Calculated properties

With HSE06 hybrid DFT, we obtain for a neutral indium vacancy in In2Au4SbBi (space group I4/mmm, No. 139) (32-atom cell) a density of states N(E) averaged over approximately EF ± 0.4 eV of 0.343 states/eV per atom.
Calculations on ScTiSnN (space group P63mc, No. 186) with r²SCAN+SOC yield a density of states N(E) averaged over approximately EF ± 0.2 eV of 0.468 states/eV per atom.
With r²SCAN+rVV10, we obtain for a silicon-for-bismuth substitution in GeBi2Te4 (space group R-3m, No. 166) (1 in 8) a cell length a of 4.287 Å, a lattice constant c of 41.74 Å, a mean distance between the dopant and its 6 nearest neighbours of 2.993 Å and an atomic volume change ΔΩ/Ω0 of -2.738 %.
With DFT (PBEsol), we obtain for Co4Pd2Ni (space group R3m) a total magnetic moment per atom of 1.17 μ_B/atom.
Calculations on a titanium-for-calcium substitution in Ca2AgGa6Sn (space group C222, No. 21) (1 in 6) with DFT (PBEsol) yield a cell length a of 6.138 Å, a lattice constant b of 6.057 Å, a lattice constant c of 11.02 Å, a mean distance between the dopant and its 16 nearest neighbours of 3.431 Å and an atomic volume change ΔΩ/Ω0 of -0.029 %.
With DFT (PBEsol), we obtain for a hafnium-for-zirconium substitution in ZrSn2O6 (space group P-31m, No. 162) (1 in 6) a theoretical max. energy gap near EF of 3.093 eV and a theoretical HOMO-LUMO gap of 3.093 eV.
Calculations on a niobium-for-tin substitution (site 1 of 2) in SnSi3C2Ge2 (space group Pm, No. 6) (1 in 4) with DFT (PBEsol) yield an energy of substitution of 0.56 eV.
Calculations on the (001) surface of YS2 (yttrium disulfide) (space group P21/c, No. 14) (11.6 Å film) with TM yield a valence band maximum below the vacuum level of 5.36 eV.
With AM05, we obtain for a palladium-for-platinum substitution (site 3 of 3) in Co3Pt5 (space group P4/mmm, No. 123) (20% Pd) a density of states N(E) averaged over approximately EF ± 0.4 eV of 1.102 states/eV per atom, a spin polarisation near the Fermi level of -48.43 %, a total spin magnetic moment of the cell of 7.555 Bohr magnetons and a maximum site-projected spin moment of 1.966 Bohr magnetons.
With r2SCAN meta-GGA, we obtain for a lead-for-aluminum substitution in ZrCo2Al (space group Fm-3m, No. 225) (1 in 8) an energy of substitution of 1.70 eV.
With AM05, we obtain for the Ti4AuGaC2 (11-20) surface (space group P-6m2, No. 187) (7.6 Å film) a work function Φ of 3.04 eV.
Calculations on a neutral I-on-Br antisite in KIBr2 (space group R-3m) (28-atom cell, from the pure elements) with PET-OMat-S (machine-learned potential) yield a defect formation energy of 0.39 eV.
Calculations on Sc2RuIrZn2 (space group Pm) with PET-OMat-S (machine-learned potential) yield a cell volume per atom of 16.2 Å³/atom.
With OFR2, we obtain for P substituting for Te (4-fold site) in Pt4AgTe8 (space group I-4m2) (1 in 16) (remark: doubtful: it includes the strain energy of another functional's geometry) an energy of substitution of 0.14 eV.
With r²SCAN+rVV10, we obtain for VCr5 (space group Cmmm) a density of states N(E) averaged over approximately EF ± 0.2 eV of 0.516 states/eV per atom.
Calculations on Nb6Ta4MoTi (space group Imm2, No. 44) with MACE-MPA-0 (machine-learned potential) yield a Hill-averaged shear modulus GH of 24.23 GPa, a Hill-averaged Young's modulus of 69.50 GPa, a frequency of the highest optical mode at Γ in the computed cell of 197.3 cm-1, an energy of mixing ΔE_mix (reference states: Nb6Mo5Ti and Nb6Ta5Ti, both in space group Immm) of 1.367 meV/atom, a Poisson's ratio νH in the Hill approximation of 0.434 and a polycrystalline longitudinal elastic wave velocity vl of 4.337 km/s.
With DFT (PBEsol), we obtain for Cu substituting for Fe in Mn3FeP2 (space group Pm) (1 in 4) (remark: doubtful) a spin polarisation near the Fermi level of 0.23 %.
Calculations on Nb substituting for Ta in a sheet of HfTaS3Se (1 in 6) with DFT (PBEsol) yield an energy of substitution of -0.08 eV.
Calculations on the Ti2NbPd (110) surface (space group P4/mmm, No. 123) (4.5 Å film) with r2SCAN meta-GGA yield a theoretical VBM–CBM gap of 0.00 eV.
Calculations on Hf2CuGa (space group Fm-3m, No. 225) with DFT-LDA yield a density of states N(E) averaged over approximately EF ± 0.2 eV of 0.345 states/eV per atom and an average band velocity magnitude at EF of 3.272 10⁵ m/s.
With r2SCAN meta-GGA, we obtain for P substituting for O in Ru4Cu3O12 (space group Im-3) (1 in 24) an energy of substitution of 2.35 eV.
Calculations on a neutral germanium antisite on the vanadium site in half-Heusler VCoGe (24-atom cell) with OFR2 yield a total spin magnetic moment of the cell of 0.996 Bohr magnetons and a maximum site-projected spin moment of 0.109 Bohr magnetons.
Calculations on a selenium-for-astatine substitution in Fr2ThAt6 (space group Fm-3m, No. 225) (1 in 24) with r²SCAN+rVV10 (remark: doubtful: it includes the strain energy of another functional's geometry) yield an energy of substitution of 1.81 eV.
Calculations on a neutral hydrogen interstitial in BaMg4In8 (space group C2/m, No. 12) (26-atom cell) with r2SCAN meta-GGA yield a density of states N(E) averaged over approximately EF ± 0.4 eV of 0.359 states/eV per atom.